Calculated properties

RPBE predicts that a single Ir adatom at an A step (with a square microfacet) of Pd(111) (remark: the same calculation in r2SCAN+rVV10 missed its lab check on metal adatoms; the adatom is metastable, as it's lower once it enters or rearranges the surface; functionals disagree on its spin; the slab's magnetism may be an artefact) has an adsorption energy at the step's foot, from the free atom (negative if bound) of -4.803 eV.